formula  space group  case  functional  remark  result
Si  Fd-3m  Si-site Sn impurity at the 90-degree Shockley partial dislocation, Burgers vector 1/6⟨112⟩, line along ⟨110⟩, glide plane (111), core structure: glide set, with the single-period reconstruction, one defect per 15.4 Å of line  HSE06 on r2SCAN geometries  the same calculation in r2SCAN missed its lab check  defect–dislocation binding energy for q = 0, positive for attraction 0.49 eV
Ru(0001) with 1 ML of H in fcc sites  -  F atom (in HF, which has no bond to the surface; bonded to H) of reacted XeF2 (split into Xe (with no bond to the surface), F (on Ru) and HF (with H from the slab, with no bond to the surface)), surface coverage 0.99 nm⁻²  RPBE ΔSCF on r2SCAN+rVV10 geometries  its lab check passed, but had no case like this; other products may be lower  F 1s BE (vs. EF, one-point calibration to experiment) 685.75 eV
fluorite-type PtAl2  Fm-3m  r2SCAN-relaxed structure  PBEsol + Boltzmann transport with a constant mean free path  the same calculation in r2SCAN missed its lab check  initial slope dρ_H/dB of the ordinary Hall resistivity at 295 K (negative if electron-like) 0.511 ×10⁻¹⁰ m³/C
the gas-phase dissociative ionization e⁻ + CMe2 → CMe⁺ + CH3 + 2 e⁻  -  -  ωB97M-V//ωB97X-D3(BJ)  not checked against measurements; a ground state's spin is unsure  thermochemical threshold Eth(0 K) 11.91 eV
gas-phase reaction Ti(CH3CH(CH3)O)4 → Ti(CH3CH(CH3)O)3(CH3) + CH3CHO  -  -  rev-vdW-DF2//PBE0-D3(BJ)  the same calculation in ωB97M-V missed its lab check on main-group barriers  ΔH‡ at 298 K for one step 215.1 kJ/mol
amorphous Al2O3 with 7.2 OH per nm²  -  reaction O-H* + MoOF4 → O-MoOF3* + HF at a full inhibitor layer of bis(dimethylamino)dimethylsilane (bound by SiMe2(NMe2)2 + H* → SiC4H12N* + C2H7N; 1.8 per nm²), less one molecule per cell,, 1.11 nm² cell, gas at 10 Pa  transition-state theory on rev-vdW-DF2//r2SCAN+rVV10  not checked against measurements; its electronic state is in doubt; one patch of a glass that a learned potential made; the slab has a lower form; with estimated vibrations  log10(r_net / s⁻¹) per site at 250 °C, competing reactions neglected 4.2
one Na atom on free-standing monolayer 1H-MoS2 with Re in place of one Mo  -  -  r2SCAN+rVV10  not checked against measurements  barrier to cross the sheet from its landing position 7.26 eV
gas-phase dissociation SiH(OMe)2 → Si(OMe)2 + H  -  -  PBE0-D3(BJ)//ωB97X-D3(BJ)  not checked against measurements  bond dissociation energy at 0 K 1.78 eV
amorphous multicomponent oxide with In, Ga and Zn cations in a mole ratio of 1:3:6  -  O atom (bonded to 2 Ga and 1 Zn; 3.03 Å from the defect) at an O vacancy (charge 0; the missing O was bonded to 2 Ga and 1 Zn; nearest metals Ga at 1.3 Å, Ga at 1.7 Å, Zn at 2.3 Å, Ga at 3.1 Å and Zn at 3.1 Å)  LAK on r2SCAN geometries  such values missed their lab check; a learned potential made the glass  nuclear quadrupole coupling constant C_Q of ¹⁷O 5.08 MHz
an isolated pair of neutral Ru and Pd atoms  -  lowest electronic state found, positive if the Pd end is positive  scalar-relativistic r2SCAN  -  dipole moment at a separation of 1.4 Å -0.33 D; dipole moment at a separation of 1.5 Å -1.50 D; dipole moment at a separation of 1.6 Å -1.11 D; dipole moment at a separation of 1.8 Å -0.53 D; dipole moment at a separation of 2 Å -0.48 D; dipole moment at a separation of 2.2 Å -0.51 D
the bcc Mo(110) / B20 PtAl(001) junction  -  listed from the bottom up, matched at 20:6 surface cells, strained by up to 1%, each crystal's close-packed rows turned from the last one's by 6°  LAK + Landauer transport  the same calculation in r2SCAN missed its lab check on sharp joins of pure metals; an idealized interface; sensitive to the cell, as the crystal has few channels  resistance–area product (RA) 7.14 fΩ m²; mean probability of electron backscattering into the lower Mo for incidence from that side 91.0 %; R̄ for electrons incident from the upper PtAl 49.1 %; G/A (Landauer) 0.09807 ×10¹⁵ S/m²
perovskite BaTiO3 with 1 Ge for Ti in 8 formula units  -  stress-free, space group R3m  r2SCAN+rVV10  not checked against measurements  average Ba–ligand bond length 2.818 Å; shortest Ba bond length 2.771 Å; effective coordination number (ECoN) of Ba 11.9; maximum Ba displacement from the ideal position 0.08 Å; average Ti–ligand bond length 1.963 Å; shortest Ti bond length 1.876 Å
surface step H2* + Cl* → HCl* + H* over Al/Co-terminated CoAl(110)  -  -  optB88-vdW//rev-vdW-DF2  the same calculation in rev-vdW-DF2 missed its lab check; only an estimate, as no saddle converged  activation energy relative to the separately adsorbed reactants 1.42 eV
amorphous multicomponent oxide with In, Ga and Zn cations in a mole ratio of 1:2:1  -  Zn atom (bonded to 4 O at 1.93 to 2.03 Å), non-defective cell, melt-quench realization 4  HSE06 on r2SCAN geometries  such values missed their lab check; a learned potential made the glass  ⁶⁷Zn quadrupolar coupling constant C_Q 37.0 MHz
TiN(111), with a full layer of O in the places of the next N, and H on one O in three  -  MoOCl4 adsorbed, 0.93 nm² cell  r2SCAN+rVV10  includes a rearrangement of the surface  shortest distance from the molecule's Cl to the surface's Ti 2.34 Å; shortest distance from the molecule's O to the surface's H 1.64 Å; shortest distance from the molecule's Cl to the surface's H 2.05 Å; maximum fractional increase in the molecule's Mo-Cl bond length upon adsorption 11 %; Bader charge of the adsorbate -1.03 e
splitting of BHOH* into co-products BH* and OH* on the (111) face of molybdenum  -  -  RPBE//rev-vdW-DF2  -  intrinsic activation energy of the surface step, from the adsorbed reactant 0.57 eV